Calculated properties

tetragonal HfTaAg (P4/nmm) / HSE06 / near-Fermi-level density of states (DOS, window half-width ≈ 0.2 eV): 0.618 states/eV per atom
tetragonal Y2OsAgC (P4/mmm) / HISS / near-Fermi-level density of states (DOS, window half-width ≈ 0.2 eV): 0.346 states/eV per atom / arithmetic mean of the Voigt and Reuss shear moduli: 68.85 GPa / Young's modulus E in the Hill approximation: 175.4 GPa / elastic modulus C11: 235.1 GPa / elastic modulus C12: 28.25 GPa / elastic modulus C13: 54.64 GPa
orthorhombic WRuCoPt (Pmmm) / HSE06 / near-Fermi-level density of states (DOS, window half-width ≈ 0.2 eV): 0.451 states/eV per atom / spin polarization near E_F: 30.18 % / largest atomic spin magnetic moment: 2.021 μ_B
trigonal AgAs (P-3m1) / LDA / near-Fermi-level density of states (DOS, window half-width ≈ 0.2 eV): 0.399 states/eV per atom / mean Fermi speed: 7.073 10⁵ m/s
rhombohedral Ba2CdCu (R3m) / HISS / near-Fermi-level density of states (DOS, window half-width ≈ 0.2 eV): 0.767 states/eV per atom / mean Fermi speed: 4.236 10⁵ m/s
tetragonal Sr2RuAuSi2 (P-4m2) / r²SCAN+rVV10 / near-Fermi-level density of states (DOS, window half-width ≈ 0.2 eV): 0.362 states/eV per atom
tetragonal Ti2NiGa (P4/mmm), lattice parameters set to Sc2NiGa values / HSE06 / near-Fermi-level density of states (DOS, window half-width ≈ 0.2 eV): 0.296 states/eV per atom / spin polarization near E_F: 16.17 % / largest atomic spin magnetic moment: 0.966 μ_B
cubic ZrCr2Mn (F-43m) / LAK / near-Fermi-level density of states (DOS, window half-width ≈ 0.2 eV): 0.843 states/eV per atom / mean Fermi speed: 3.401 10⁵ m/s
tetragonal InSn (P4/mmm), uniaxial strain ε = +2% along [100] / LDA / near-Fermi-level density of states (DOS, window half-width ≈ 0.2 eV): 0.520 states/eV per atom / mean Fermi speed: 10.97 10⁵ m/s
tetragonal MgCuGa (I4mm), lattice parameters set to MgPdGa values / LDA / near-Fermi-level density of states (DOS, window half-width ≈ 0.2 eV): 0.334 states/eV per atom / mean Fermi speed: 9.369 10⁵ m/s
PtCoO2 delafossite, at p = 5 GPa / rSCAN / near-Fermi-level density of states (DOS, window half-width ≈ 0.2 eV): 0.126 states/eV per atom
hexagonal LiCu6Ge (P-6m2), lattice parameters set to PdCu6Ge values / LDA / near-Fermi-level density of states (DOS, window half-width ≈ 0.2 eV): 0.294 states/eV per atom